Simulation summary

According to HSE06, a (10-11) slab of Ag6Cu (R-3) (14.2 Å film) (remark: doubtful: it includes the strain energy of another functional's geometry) has a surface energy per unit area of 0.97 J m-2.

According to SevenNet-0 (machine-learned potential), a (11-20) slab of Li2NbVSe4 (P-6m2) (3.4 Å film) has a surface energy per unit area of 0.77 J m-2.

According to MACE-MPA-0+D3(BJ) (machine-learned potential), a (11-20) slab of YScCu2O4 (P-3m1) (5.0 Å film) has a surface energy per unit area of 1.30 J m-2.

According to PBEsol, a (11-20) slab of CaPtZn2 (R3m) (8.7 Å film) has a surface energy per unit area of 1.05 J m-2.

At the rVV10 level, the (110) surface of AgAuSn (F-43m) (9.0 Å film) (remark: doubtful: it includes the strain energy of another functional's geometry) shows a surface energy per unit area of 0.78 J m-2.

According to r2SCAN, a (100) slab of FeRhNi2 (I4/mmm) (8.9 Å film) has a surface energy per unit area of 2.51 J m-2.

According to EAM (force field), a (110) slab of Pd5Ag3 (Fmmm) (4.5 Å film) has a surface energy per unit area of 1.26 J m-2.

According to LDA, a (001) slab of In2Se (Cmcm) (9.0 Å film) (remark: doubtful: it includes the strain energy of another functional's geometry) has a surface energy per unit area of 0.38 J m-2.

At the PBEsol level, the (10-10) surface of Ni3Cu5In4 (P-3m1) (11.1 Å film) shows a surface energy per unit area of 1.38 J m-2.

At the r2SCAN+D3(BJ) level, the (110) surface of Ti4Nb3 (I4/mmm) (6.9 Å film) shows a surface energy per unit area of 2.47 J m-2.

At the rev-vdW-DF2 level, a (110) slab of V2TaNb2C5 (C2/m) (11.6 Å film) (remark: doubtful: it includes the strain energy of another functional's geometry) shows a surface energy per unit area of 3.40 J m-2.

According to MACE-MPA-0 (machine-learned potential), a (10-10) slab of YAgSe2 (P-3m1) (13.9 Å film) has a surface energy per unit area of 0.55 J m-2.

At the PBEsol level, a (010) slab of Mg3SeTe2 (Cc) (20.0 Å film) shows a surface energy per unit area of 0.42 J m-2.

According to r2SCAN+SOC, a (101) slab of RhSn2 (I4/mcm) (4.2 Å film) has a surface energy per unit area of 0.86 J m-2.

At the HSE06 level, a (110) slab of Ti2CrRh (P4/mmm) (4.2 Å film) (remark: doubtful: it includes the strain energy of another functional's geometry) shows a surface energy per unit area of 2.50 J m-2.

At the r2SCAN level, a (110) slab of Nb3Ir4Zn (P4/mmm) (4.0 Å film) shows a surface energy per unit area of 2.44 J m-2.

At the HSE06 level, a (110) slab of CaY2Pd (P4/mmm) (10.0 Å film) (remark: doubtful: it includes the strain energy of another functional's geometry) shows a surface energy per unit area of 0.77 J m-2.

According to LDA, a (001) slab of TlFeBr3 (Pnma) (15.1 Å film) (remark: doubtful: it includes the strain energy of another functional's geometry) has a surface energy per unit area of 0.23 J m-2.

At the r2SCAN level, the (10-10) surface of Zr3MnAl3Si2 (P-62m) (22.7 Å film) shows a surface energy per unit area of 1.67 J m-2.

According to HSE06, the (100) surface of Sr2MnO3Cl (P4/nmm) (3.9 Å film) (remark: doubtful: it includes the strain energy of another functional's geometry) has a surface energy per unit area of 0.67 J m-2.

According to SG4, the (100) surface of Mg5HfAu6 (C2/m) (20.9 Å film) (remark: doubtful: it includes the strain energy of another functional's geometry) has a surface energy per unit area of 0.99 J m-2.

At the TM level, a (100) slab of FeRhPd (P4/nmm) (6.7 Å film) (remark: doubtful: it includes the strain energy of another functional's geometry) shows a surface energy per unit area of 2.55 J m-2.

At the PBEsol level, a (100) slab of Ca2MgPt2 (Immm) (6.4 Å film) shows a surface energy per unit area of 1.13 J m-2.

According to HSE06, a (100) slab of PtPb2 (I4/mcm) (7.0 Å film) (remark: doubtful: it includes the strain energy of another functional's geometry) has a surface energy per unit area of 0.32 J m-2.